r²SCAN predicts that an In atom (neighbours O at 2.16, 2.18, 2.23 and 2.24 Å; H at 1.85 Å; nearest metal Ga at 3.16 Å; 1.85 Å from the defect) at interstitial H (charge -1; as H on metal; nearest metals In at 1.8 Å, In at 1.9 Å, Ga at 3.1 Å, Ga at 3.2 Å and Zn at 3.4 Å) in InGaZnO₄ in the amorphous phase (remark: such values missed their lab check, which had only other elements; a learned potential made the glass; usually not the lowest form at this charge; includes a lasting rearrangement of the glass) has a C_Q (e²qQ/h) of ¹¹⁵In of -158 MHz and a quadrupolar asymmetry parameter η_Q of 0.23.